orthorhombic Ca2MgPdHg (No. 44) was studied in DFT-LDA (remark: doubtful: it includes the strain energy of another functional's geometry), where its energy of formation equals -0.57 eV per atom.
A 2D sheet of VCrCl6 (uniaxial strain ε_yy = -1%, y in-plane and ⊥ shortest lattice vector) was studied in DFT (PBEsol) (remark: doubtful: the cells may differ in a second way, such as a distortion that only some of them made, so their differences needn't come from the stated change), where its mean distance to the nearest neighbour equals 2.320 Å, its height between the outermost atoms equals 2.711 Å, its shortest distance from Cl to its first shell of neighbours equals 2.318 Å, its longest distance from Cl to its first shell of neighbours equals 2.367 Å and its transverse strain in the plane equals 0.718 %.